Simulation summary

* PbVO3 [P4/mmm, No. 123]: DFT-HSE06 formation energy -1.81 eV/atom
* In2CoSn [F-43m, No. 216]: rev-vdW-DF2 (remark: doubtful: it includes the strain energy of another functional's geometry) formation energy 0.45 eV/atom
* RuIr6Ag3 [P3m1, No. 156]: MACE-MPA-0 (machine-learned potential) formation energy 0.17 eV/atom
* CH3N3O2Se [P-1, No. 2]: r²SCAN+D3(BJ)-ATM formation energy 0.06 eV/atom
* Fe5Ge [Cmmm, No. 65]: SCAN+rVV10 (remark: doubtful: it includes the strain energy of another functional's geometry) formation energy -0.10 eV/atom
* Y2Ir4InGe3 [P-4m2]: AM05 (remark: doubtful: it includes the strain energy of another functional's geometry) formation energy -0.66 eV/atom
* Hf7Mo [P4/mmm, No. 123]: DFT-r2SCAN formation energy 0.15 eV/atom
* SnSbSe2 [P21/m, No. 11]: DFT-HSE06 (remark: doubtful: it includes the strain energy of another functional's geometry) formation energy -0.23 eV/atom
* Pb2CuO2Cl2 [I4/mmm, No. 139]: GAM (remark: doubtful: it includes the strain energy of another functional's geometry) formation energy -0.84 eV/atom
* ordered Sn0.75Si0.75Ge0.5C [Pmm2, No. 25]: DFT-PBEsol formation energy 0.28 eV/atom
* Sr2AgTl [P21/m, No. 11]: DFT (LDA) (remark: doubtful: it includes the strain energy of another functional's geometry) formation energy -0.32 eV/atom
* MgGa2SiO6 [R3]: DFT-PBEsol formation energy -2.39 eV/atom
* ordered Sr0.5Ca0.5PdCd2Si [C2, No. 5]: r²SCAN-L (remark: doubtful: it includes the strain energy of another functional's geometry) formation energy -0.35 eV/atom
* ordered In1.5Al1.5N2As [P3m1, No. 156]: DFT-r2SCAN (remark: doubtful) formation energy -0.36 eV/atom
* AuBiTe [C2/c, No. 15]: AM05 (remark: doubtful: it includes the strain energy of another functional's geometry) formation energy -0.11 eV/atom
* Sr3Ag2Zn2Sb4 [P-3m1, No. 164]: DFT (LDA) (remark: doubtful: it includes the strain energy of another functional's geometry) formation energy -0.63 eV/atom
* Mn5Fe [Cm, No. 8]: r²SCAN+rVV10 (remark: doubtful: it includes the strain energy of another functional's geometry) formation energy 0.44 eV/atom
* YSiGe [P-6m2, No. 187], P-6m2 atomic arrangement with 100% mixed pairs: r²SCAN+SOC formation energy -0.50 eV/atom
* ordered Sn2ZnS1.5Se1.5 [C2/m, No. 12]: SevenNet-l3i5 (machine-learned potential) formation energy -0.41 eV/atom
* MgHF [I41md, No. 109]: DFT-HSE06 formation energy -1.95 eV/atom
* Ba2AlO3Br [P4/nmm, No. 129]: DFT-HSE06 (remark: doubtful: it includes the strain energy of another functional's geometry) formation energy -2.80 eV/atom
* PtZn3 [I4/mmm, No. 139]: DFT-HSE06 formation energy -0.50 eV/atom
* Ni2AgCuSn4 [P-3m1, No. 164]: DFT-PBEsol formation energy -0.18 eV/atom
* Cu5Ag5Sn2 [Pmmm]: MS-B86bl (remark: doubtful: it includes the strain energy of another functional's geometry) formation energy 0.02 eV/atom
* VTi2SiC4 [P3m1]: PET-OMat-S (machine-learned potential) formation energy -0.08 eV/atom
* RbIrS2 [P63/mmc]: RPA@r²SCAN formation energy -0.89 eV/atom
* AlIn3N3As [Pm, No. 6]: LAK (remark: doubtful: it includes the strain energy of another functional's geometry) formation energy -0.27 eV/atom
* Ti2MoS4Se2 [P3m1]: r²SCAN+rVV10 formation energy -1.19 eV/atom
* MnMoPtNi [Pmmm, No. 47]: WC (remark: doubtful: it includes the strain energy of another functional's geometry) formation energy -0.14 eV/atom
* AlAsS4 [I-4, No. 82]: DFT-r2SCAN formation energy -0.54 eV/atom
* Cu2HgSiSTe3 [Cm, No. 8]: DFT-HSE06 formation energy -0.29 eV/atom
* TiTa3B4 [Pmm2]: DFT-PBEsol formation energy -0.89 eV/atom